Computed values

crystal, symmetry, theory, result
SrMg₂Ag₄Zn, R3̄m, r²SCAN, principal EFG component Vzz at the Sr site -1.83 ×10²¹ V/m²; Sr-site field-gradient asymmetry parameter 0.00; magnitude of the Sr quadrupole coupling constant 13.5 MHz; highest-frequency Sr NQR line 2.24 MHz; principal EFG component Vzz at the Mg site 1.10 ×10²¹ V/m²; Mg-site field-gradient asymmetry parameter 0.00
Na₂NpSnS₄, P2/m, r2SCAN shifted to the HSE06 gap, "RI at 589 nm (vibration direction 34° from a) 2.47; refractive index at 589 nm for light polarized along b 2.73; refractive index (589 nm, 15° from c) 2.79"
AuGeTe, Pmn2₁, r2SCAN+rVV10, ρλ product along the least favorable axis 109 ×10⁻¹⁶ Ω m²
Cu₂Zn₃, Fdd2, r²SCAN, imaginary part of the dielectric constant due to interband transitions at 0.5 eV 61; imaginary part of the dielectric constant due to interband transitions at 0.75 eV 64; imaginary part of the dielectric constant due to interband transitions at 1 eV 48; imaginary part of the dielectric constant due to interband transitions at 1.25 eV 36; imaginary part of the dielectric constant due to interband transitions at 1.5 eV 34; imaginary part of the dielectric constant due to interband transitions at 2 eV 28
La₂NiPt₆Ge, C2/m, r²SCAN, lanthanum 5d density of states at the Fermi energy per eV per lanthanum atom 0.22; lanthanum 4f density of states at the Fermi energy per eV per lanthanum atom 0.035; nickel 3d density of states at the Fermi energy per eV per nickel atom 0.85; platinum 5d density of states at the Fermi energy per eV per platinum atom 0.23; germanium 4s density of states at the Fermi energy per eV per germanium atom 0.028; germanium 4p density of states at the Fermi energy per eV per germanium atom 0.34
MgRhZn₆, P6/mmm, r²SCAN, 400–700 nm absorption cross section per volume of a sphere in water in the small-particle limit 11 μm²/μm³; 700–1350 nm absorption cross section per volume of a sphere in water in the small-particle limit 3.7 μm²/μm³
ZrNiZn₂, Pmmn, r²SCAN, n(Zr 4d) per atom summed over filled states 3.4; occupied Zr 4d band center relative to the Fermi level -2.01 eV; n(Ni 3d) per atom summed over filled states 8.9; occupied Ni 3d band center relative to the Fermi level -2.15 eV; n(Zn 3d) per atom summed over filled states 9.9; occupied Zn 3d band center relative to the Fermi level -7.42 eV
Sr3TiMo2O9, C2, r2SCAN+U, average electron effective mass 3.00 m_0
Zr₃Ni₄Bi₂Sb₂, I4̄2m, r²SCAN, Pugh ratio (K/G) 1.76; speed of sound (longitudinal) 4.79 km s⁻¹; transverse sound velocity 2.73 km s⁻¹; Debye velocity 3.03 km s⁻¹; Debye temperature (ΘD) 328 K; minimum lattice contribution to the thermal conductivity 0.76 W m⁻¹ K⁻¹
BaMnPoO₆, P312, r²SCAN, electron effective mass in the ab plane 0.92 m_0; me*[001] 2.5 m_0
Y₄In₂O, P2₁/m, r²SCAN, n(O 2p) per atom summed over filled states 4.8; occupied O 2p band center relative to the Fermi level -5.83 eV
C₈H₂Ag₅N₅O₉, P1̄, r2SCAN+rVV10, minimum silver–nitrogen bond distance d_min 2.22 Å